Simulation summary

[DFT-PBE] CdPbSeTe in Pmm2, No. 25: heat of formation = -0.39 eV atom⁻¹
[DFT-PBE] ordered AlAs0.2Sb0.8 in Imm2, No. 44: heat of formation = -0.21 eV atom⁻¹
[DFT (r2SCAN)] ordered CdSe0.8Te0.2 in I-4m2, No. 119: heat of formation = -0.71 eV atom⁻¹
[SevenNet-l3i5 (machine-learned potential)] Ga3N2As in P63mc, No. 186: heat of formation = -0.13 eV atom⁻¹
[SevenNet-l3i5 (machine-learned potential)] Cd4SiS6 in Cc, No. 9: heat of formation = -0.65 eV atom⁻¹
[vdW-DF-C09] SrZrO2 in R3m: heat of formation = -2.67 eV atom⁻¹
[DFT-PBE] WN in P63mc, No. 186: heat of formation = -0.38 eV atom⁻¹; vs experiment: WN (δ, WC-type, P-6m2): formation enthalpy = -24.5 kJ/mol (298 K)
[WC] Sn2GeSiO8 in Cmm2 (remark: doubtful: it includes the strain energy of another functional's geometry): heat of formation = -1.92 eV atom⁻¹
[DFT (LDA)] AlPN2 in R3m, No. 160: heat of formation = -0.51 eV atom⁻¹
[LAK] In2O3 in R-3, No. 148 (remark: doubtful: it includes the strain energy of another functional's geometry): heat of formation = -1.92 eV atom⁻¹; vs experiment: In2O3 (Ia-3): formation enthalpy = -222.47 kcal/mol (298 K)
[DFT-PBEsol] SnVN2F2 in Pm, No. 6: heat of formation = -1.20 eV atom⁻¹
[DFT (r2SCAN)] Mg6WTeO12 in R-3, No. 148: heat of formation = -2.60 eV atom⁻¹
[PET-OMAD-S (machine-learned potential)] InBN2 in Amm2 (remark: doubtful: it includes the strain energy of another functional's geometry): heat of formation = -0.05 eV atom⁻¹
[DFT (r2SCAN)] MoMn in P4/mmm (remark: doubtful: it includes the strain energy of another functional's geometry): heat of formation = 0.28 eV atom⁻¹
[MACE-MPA-0+D3(BJ) (machine-learned potential)] K5SeCl3 in P-62m: heat of formation = -1.56 eV atom⁻¹
[DFT (LDA)] Mg3SeTe2 in P3m1: heat of formation = -0.95 eV atom⁻¹
[MACE-MPA-0 (machine-learned potential)] Cr4GaAlB4 in Cmmm, No. 65: heat of formation = -0.40 eV atom⁻¹
[PBE+U] MnNiSiO4 in Pnma, No. 62: heat of formation = -2.33 eV atom⁻¹
[DFT-PBE] TaIrO4 in P21/c, No. 14 (remark: doubtful: it includes the strain energy of another functional's geometry): heat of formation = -1.70 eV atom⁻¹
[DFT-PBEsol] NiCu2O4 in I41/a, No. 88: heat of formation = -0.60 eV atom⁻¹
[DFT-PBEsol] Ag2PdBr4 in P4/mmm, No. 123: heat of formation = -0.31 eV atom⁻¹
[DFT (r2SCAN)] Li2Au in I4/mcm, No. 140: heat of formation = -0.44 eV atom⁻¹
[DFT-PBE] ScInGa2O6 in P-3m1, No. 164 (remark: doubtful: it includes the strain energy of another functional's geometry): heat of formation = -2.15 eV atom⁻¹
[SevenNet-0 (machine-learned potential)] Sc2GaAl2As5 in Imm2, No. 44: heat of formation = -0.63 eV atom⁻¹
[PET-OMat-S (machine-learned potential)] TaSe2, sheet: heat of formation = -0.79 eV atom⁻¹
[DFT (LDA)] SnGeSb4S8 in R-3m (remark: doubtful: it includes the strain energy of another functional's geometry): heat of formation = -0.33 eV atom⁻¹
[MS2] low-temperature monoclinic BaBiO3 in P21/c (remark: doubtful: it includes the strain energy of another functional's geometry): heat of formation = -2.01 eV atom⁻¹
[DFT-PBEsol] PbSiC2 in P3m1, No. 156, ordering with P3m1 symmetry, 25% of pairs unlike (remark: doubtful: it includes the strain energy of another functional's geometry): heat of formation = 0.85 eV atom⁻¹
[DFT (r2SCAN)] W2TiRuO8 in Pm, No. 6 (remark: doubtful: it includes the strain energy of another functional's geometry): heat of formation = -2.15 eV atom⁻¹
[PBE+U] HgNi2P2O8 in Fddd, No. 70: heat of formation = -1.91 eV atom⁻¹
[DFT-PBE] α-PbO2-type SnO2 in Pbcn: heat of formation = -1.62 eV atom⁻¹; vs experiment: SnO2 (P42/mnm): formation enthalpy = -138.7 kcal/mol, or -2.005 eV/atom (298 K, CO/CO2 equilibrium)
[DFT-PBEsol] Zn4SSeTe2 in Cm, No. 8: heat of formation = -0.52 eV atom⁻¹